Computed values

crystal	case	method	remark	Hf 4f7/2 binding energy (referenced to the vacuum level of the adsorbate-free surface, calibrated to one measured line) [eV]
hydroxylated monoclinic HfO2(-111), with 2.3 terminal OH and 2.3 bridging OH per nm²	Hf atom (in C4H13HfN2; bonded to H and 2 N, and to 2 O of the surface) of the adsorbed product of the step O-Hf(NMe2)3* → O-HfH(NMe2)2* + MeN=CH2 (earlier: Hf(NMe2)4 binds at O-H and loses NMe2 as HNMe2), coverage 0.76 per nm²	r2SCAN ΔSCF on r2SCAN+rVV10 geometries	its lab check passed, but had no case like this; its calibration, in a metal, may not carry over; the product may have lower forms; less sure for a transition metal in a compound	20.57